Formula, Symmetry, Method, Formation energy from the elements [eV per atom], measured
IrSF, R-3, r2SCAN+rVV10, -1.0, -
SnHgAgSr2Sb, P3m1, r2SCAN+rVV10, -0.8, -
Sn2BeN2, P63/mmc, r2SCAN+rVV10, -0.1, -
B1 LaP, -, HSE06, -1.8, formation enthalpy -72.2 kcal/mol (NaCl type)
PrNiSb, F-43m, r2SCAN, -0.9, -
AgSbTe, P2/c, r2SCAN+rVV10, 0.0, -
IrScS3, P-1, r2SCAN+rVV10, -1.3, -
La6MnTe2, P-62m, r2SCAN, -0.8, -
AlNa4NH4, P3m1, r2SCAN+rVV10, -0.5, -
ScGe3N5, P63/m, r2SCAN, -0.6, -
calcium ferrite-type V2NaO4, -, r2SCAN, -2.6, -
Ba3Ir5O15, P4/mbm, r2SCAN, -1.4, -
NaCuSO4F, C2/c, r2SCAN, -1.7, -
RhMnLiO4, P4122, r2SCAN+U, -1.7, -
AlB4O6N, F-43m, r2SCAN, -2.6, -
Ga2InGe3, Cm, r2SCAN, 0.0, -